PBEsol+DMFT gives CoCaF5 (space group C2/c, #15) (remark: not the ground state) a largest long-lived d-shell local moment in the paramagnetic state of 3.806 μ_B and a maximum equal-time d-shell moment of 3.829 μ_B. vdW-DF-cx gives Zn5Au6Mg (space group C2/m, #12) a D(E) averaged from about 0.4 eV below to about 0.4 eV above E_F of 0.242 states/eV per atom. MACE-MPA-0 (machine-learned potential) predicts that Mo4V5 (space group I4/mmm, #139) has a lowest Γ-point phonon frequency excluding acoustic modes (imaginary reported as negative) of 134.0 cm^-1. DFT (LDA) predicts that Pb_{Bi} in BiLiCs2Cl6 (space group Fm-3m, #225) (substituted fraction x = 1/4) has a calculated maximum bandgap in the neighbourhood of the Fermi energy of 2.805 eV and a calculated electronic gap between occupied and empty levels of 0.000 eV.